Computed values

Q: What does a model fitted to full electron-phonon transport (PBEsol, on bands fitted to HSE06's) give for BaAs2O6 in #162?
A: The n-type PF_max (averaged over directions, model fitted to full electron-phonon matrix elements) is 2.2 μW/(cm K²).

Q: What does a model fitted to full electron-phonon transport (PBEsol, on bands fitted to HSE06's, with spin-orbit coupling) give for CsCuAu2S2 in #12?
A: The n-type PF_max (averaged over directions, model fitted to full electron-phonon matrix elements) is 7.3 μW/(cm K²).

Q: What does a model fitted to full electron-phonon transport (PBEsol, on bands fitted to HSE06's) give for 4H-ZnS in #186?
A: The n-type PF_max (averaged over directions, model fitted to full electron-phonon matrix elements) is 4.7 μW/(cm K²).

Q: What does a model fitted to full electron-phonon transport (PBEsol, on bands fitted to HSE06's) give for spinel CdSc2Se4?
A: The n-type PF_max (averaged over directions, model fitted to full electron-phonon matrix elements) is 3.9 μW/(cm K²).

Task: estimate the a model fitted to full electron-phonon transport (PBEsol, on bands fitted to HSE06's, with spin-orbit coupling) result for SrAuO2 in #12 (remark: not converged).
Answer: n-type PF_max (averaged over directions, model fitted to full electron-phonon matrix elements) 4.8 μW/(cm K²)

Task: estimate the a model fitted to full electron-phonon transport (PBEsol, on bands fitted to HSE06's) result for BaPr2PdO5 in #127.
Answer: n-type PF_max (averaged over directions, model fitted to full electron-phonon matrix elements) 2.7 μW/(cm K²)

Q: What does a model fitted to full electron-phonon transport (PBEsol, on bands fitted to HSE06's) give for stannite CuZn2GaS4?
A: The n-type PF_max (averaged over directions, model fitted to full electron-phonon matrix elements) is 5.9 μW/(cm K²).

Q: What does a model fitted to full electron-phonon transport (PBEsol, on bands fitted to HSE06's) give for chalcopyrite CuAlSe2?
A: The n-type PF_max (averaged over directions, model fitted to full electron-phonon matrix elements) is 8.7 μW/(cm K²).